Simulation summary

When AlBN₂ in P4̄m2, #115 (at 2.5 GPa) is calculated with B1WC, the computed band gap is 4.30 eV. When silver gallium ditelluride in I4̄2d, #122 (+3% (110) biaxial strain) is calculated with DFT-HSE06, the computed band gap is 1.05 eV. As measured, unstrained AgGaTe2 (chalcopyrite, I-42d) has a band gap of 1.35 eV. When PbZn₃Se₂Te₂ in R3m, #160 is calculated with DFT-PBEsol, the computed band gap is 0.44 eV. When NbCoMo₄ in Cmm2, #35 (constrained to the NbWMo₄ lattice) is calculated with vdW-DF-cx, the computed band gap is 0.00 eV.